Calculated properties

| compound | space group | system | theory | result |
|---|---|---|---|---|
| melilite-type Ba2FeGe2O7 | - | neutral vacancy on the Fe sublattice (V_Fe), 48-site supercell | HISS | calculated HOMO-LUMO gap 2.034 eV; total magnetization of the cell 14 Bohr magnetons; highest spin magnetic moment among all atomic sites 4.088 Bohr magnetons |
| In5AlAs4Sb2 | P3m1 | Sn substituting for In (site 2 of 5), 1 in 15 | DFT (r2SCAN) | calculated HOMO-LUMO gap 0.000 eV |
| Sn2WMoS8 | P-6m2 | - | rVV10 | calculated HOMO-LUMO gap 0.000 eV |
| Cd3SSe2 | Cc | substitutional As on the S site (As_S), substituted fraction x = 1/6 | DD-PBE0 | calculated HOMO-LUMO gap 0.552 eV; total magnetization of the cell 1 Bohr magnetons; highest spin magnetic moment among all atomic sites 0.353 Bohr magnetons |
| In6NP3As2 | Pm | substitutional Ge on the In site (Ge_In) (site 2 of 6), substituted fraction x = 1/12 | hybrid DFT (HSE06) | calculated HOMO-LUMO gap 0.000 eV |
| MgBi4O8 | P-1 | substitutional N on the O site (N_O) (next to 3 Bi), substituted fraction x = 1/16 | hybrid DFT (HSE06) | calculated HOMO-LUMO gap 0.000 eV |
| In3Ga2AlAs6 | Pmm2 | Si substituting for Ga, 1 in 4 | DFT-PBEsol | calculated HOMO-LUMO gap 0.000 eV |
| ZnC4H2O4 | C2/c | substitutional P on the C site (P_C) (next to 1 H), dopant: P, 4.17% | HISS | calculated HOMO-LUMO gap 2.978 eV; total magnetization of the cell 1 Bohr magnetons; highest spin magnetic moment among all atomic sites 0.171 Bohr magnetons |
| CdHg2ZnTe4 | R3m | - | DFT (LDA) | calculated HOMO-LUMO gap 0.000 eV |
| gamma-indium monoselenide | R3m | - | DFT (LDA) | calculated HOMO-LUMO gap 0.042 eV |
| KTlTe5 | Cm | substitutional Hg on the Tl site (Hg_Tl), substituted fraction x = 1/4 | BEEF-vdW | calculated HOMO-LUMO gap 0.000 eV |
| BaGaAl | P4/nmm | neutral antisite Ga on the Al sublattice (Ga_Al), 24-site supercell | hybrid DFT (HSE06) | calculated HOMO-LUMO gap 0.000 eV |
| Cd7ZnSe5Te3 | Pm | substitutional As on the Se site (As_Se) (site 2 of 5), substituted fraction x = 1/10 | DFT (LDA) | calculated HOMO-LUMO gap 0.000 eV |
| MgCd3S3Te | Cm | substitutional Bi on the Te site (Bi_Te) (next to 3 Cd and 1 Mg), substituted fraction x = 1/4 | PBEsol+D3 | calculated HOMO-LUMO gap 0.000 eV |
| BaH2SiP4O14 | P-1 | substitutional Ge on the P site (Ge_P) (site 2 of 2), substituted fraction x = 1/8 | DD-r2SCANH | calculated HOMO-LUMO gap 5.443 eV; total magnetization of the cell 1 Bohr magnetons; highest spin magnetic moment among all atomic sites 0.829 Bohr magnetons |
| chalcopyrite copper aluminum disulfide | - | substitutional Fe on the Al site (Fe_Al), substituted fraction x = 1/8 | DD-RSH-CAM | calculated HOMO-LUMO gap 2.741 eV; total magnetization of the cell 5 Bohr magnetons; highest spin magnetic moment among all atomic sites 4.175 Bohr magnetons |